| Compound | Case | Theory | Remark | Electron affinity [eV] |
|---|---|---|---|---|
| PtSSe | freestanding sheet, parallel bilayer, Se-on-Se stacking | PBE+D3(BJ) | doubtful | 5.32 |